Calculated properties

## MgIrZnSi (P6₃mc, no. 186)
r²SCAN results
reflectivity at 450 nm: 50 %
reflectivity at 550 nm: 45 %
reflectivity at 633 nm: 46 %
reflectivity at 650 nm: 45 %

## Mg₃Ni₂In (Fd3̄m, no. 227)
r²SCAN results
reflectivity at 450 nm: 62 %
reflectivity at 550 nm: 67 %
reflectivity at 633 nm: 68 %
reflectivity at 650 nm: 69 %

## NbV₂Mo₂ (R3̄m, no. 166)
r²SCAN results
reflectivity at 450 nm: 57 %
reflectivity at 550 nm: 61 %
reflectivity at 633 nm: 63 %
reflectivity at 650 nm: 63 %

## CaNiRhAs₂ (I4̄m2, no. 119)
r²SCAN results
reflectivity at 450 nm: 46 %
reflectivity at 550 nm: 46 %
reflectivity at 633 nm: 47 %
reflectivity at 650 nm: 47 %